DFT results

At the r2SCAN level, 4H-CSi ((112̄0) in-plane biaxial strain of -0.5%) shows an ε⊥ (normal to the (112̄0) plane) of 0.153 %.
According to r2SCAN, LiO₄TlZn₃ (Cm) has a V/N of 12.4 A^3/atom.